Computed values

compound & symmetry & system & functional & remark & result \\
\hline
Pt2Cu & - & (001) film, about 11 Å thick, with Ni for the outermost Pt & HSE06 hybrid DFT & - & workfunction 3.84 eV \\
Ag1 Au2 Cd3 Y3 & P$\bar{6}$2m & - & rMS-RPBEl & - & calculated energy gap 0.00 eV \\
Mg2ScPd3 & P4/mmm & neutral Pd-on-Mg antisite, 24-atom cell & r2SCAN+SOC & - & DOS near E$_{F}$ (about ±0.4 eV) 0.410 states/eV per atom \\
Au1 Si1 Y1 (11$\bar{2}$0) & P$\bar{6}$m2 & 10.7 Å slab & GGA-PBEsol & - & calculated energy gap 0.00 eV \\
Hg1 Tm1 & Pm$\bar{3}$m & - & r2SCAN meta-GGA & - & formation energy per atom -0.51 eV/atom \\
Ag1 Br4 H2 Rb1 & I222 & - & r2SCAN meta-GGA & - & formation energy per atom -0.84 eV/atom \\
C5 Nb1 Si2 Ti2 & P3m1 & $\mathrm{Sb_{Si}}$ (site 1 of 2), sublattice concentration 1/8 & r2SCAN meta-GGA & - & DOS near E$_{F}$ (about ±0.4 eV) 0.329 states/eV per atom \\
Ba4Sn2Bi5 & P2/m & - & PET-OMat-S (machine-learned potential) & - & bulk modulus K 29 GPa \\
In1 Pt2 Y1 (010) & P2$_{1}$/m & 4.4 Å slab & PET-MAD-S 1.6 (machine-learned potential) & - & γ$_{surf}$ 1.13 J m-2 \\
Ge4 Ir1 & P3$_{1}$21 & - & HSE06 hybrid DFT & - & DOS near E$_{F}$ (about ±0.4 eV) 0.161 states/eV per atom \\
Cd1 O8 Sn7 & P4mm & $\mathrm{Au_{Sn}}$ (site 1 of 7), sublattice concentration 1/14 & BEEF-vdW & doubtful: it includes the strain energy of another functional's geometry & energy of substitution 1.69 eV \\
Al2 Si1 Te1 (110) & I$\bar{4}$2d & 10.5 Å slab & optB88-vdW & - & valence band maximum below the vacuum level 5.02 eV \\
NaTi7Al4N4 & Aem2 & far pair & r2SCAN meta-GGA & doubtful & defect pairing energy (negative when pairing is favourable) -0.173 eV \\
Ta6V7 & R-3m & (10-11) surface, 4.3 Å film & r2SCAN+SOC & doubtful: it includes the strain energy of another functional's geometry & γ$_{surf}$ 2.98 J m-2 \\
ordered WS$_{1.5}$Se$_{0.5}$ & P1 & $\mathrm{Te_{S}}$ (site 2 of 3), sublattice concentration 1/18 & SevenNet-l3i5 (machine-learned potential) & doubtful: it includes the strain energy of another functional's geometry & energy of substitution 1.34 eV \\
Ag3 Ca2 Sc1 & P4/mmm & $\mathrm{Cd_{Ag}}$ (14-fold site), sublattice concentration 1/12 & HSE06 hybrid DFT & - & energy of substitution 0.01 eV \\